Simulation summary

NbOBr2 (space group C2) | r2SCAN+D3(BJ) | electron effective mass 0.96 electron masses
monoclinic PdCu$_2$Sn$_4$ (space group C2/m, no. 12) | HISS | volume 19.9 Å³ per atom
triclinic C$_{18}$H$_4$I$_4$N$_4$S$_4$ (space group P-1, no. 2) | GAM (remark: doubtful: it includes the strain energy of another functional's geometry) | formation energy 0.09 eV per atom
monoclinic RbLiH$_2$Br$_2$Cl$_2$ (space group C2, no. 5), 22% unlike-species pairs, C2 ordering | PET-MAD-S 1.6 (machine-learned potential) | energy relative to the C2 order with 67% unlike pairs 6.052 meV/atom